First-principles data

| formula | symmetry | case | method | remark | result | measured |
|---|---|---|---|---|---|---|
| SnPtS4 | P3m1 | uniaxially strained by -2.4% along [11-20], zero transverse strain | LDA | - | computed band gap 0.5 eV | - |
| LiHgP | F-43m | +3% biaxial (111) strain at constant perpendicular cell length | LDA | - | lowest optical phonon at the zone centre (negative if imaginary) 137.5 cm⁻¹ | - |
| delta′-NbN | P63/mmc | +1.6% biaxial strain in the (0001) plane, other dimensions held | GGA-PBE | without LO-TO splitting | highest zone-center phonon 613 cm⁻¹ | - |
| Bi3FeO6 | P31c | - | r²SCAN | - | largest spin moment on one atom 3.910 μB | - |
| GaAl5P6 | Cm | - | rSCAN | doubtful: it includes the strain energy of another functional's geometry | formation energy -0.7 eV per atom | - |
| ordered Mg0.5Zn0.5O | P3m1 | +3% (0001) biaxial strain | vdW-DF-C09 | doubtful: it relaxed to a cell whose proportions differ from the given one's by over 8% | energy relative to the unstrained cell -3.349 meV/atom; mean in-plane stress, positive in tension -8.373 GPa | - |
| CoMnFeS4 | Imma | - | GGA-PBE | not the ground state | density of states within about 0.4 eV of the Fermi level 0.814 states/eV per atom; spin polarisation near the Fermi level -37.96 %; largest spin moment on one atom 2.776 μB | - |
| AuAlV2O6 | Pmm2 | at 5 gigapascals | GGA-PBEsol | - | volume 11 Å³ per atom | - |
| copper(II) sulfide (CuS) | P4_2/mmc | -1.5% uniaxial strain parallel to [110] | PW91 | - | density of states within about 0.2 eV of the Fermi level 0.390 states/eV per atom; mean Fermi velocity 6.229 10⁵ m/s | - |
| Cs3FeF6 | Fm-3m | - | AM05 | - | magnetic moment 0.5 μB per atom | - |
| W2CoAsP2 | C2/m | - | GGA-PBE | - | magnetic moment 0.0 μB per atom | - |
| wurtzite gallium phosphide | - | +0.8% (10-10) biaxial strain | LDA | - | electron effective mass 0.17 electron masses | unstrained GaP (zincblende, F-43m): electron mass = 0.35 m_e |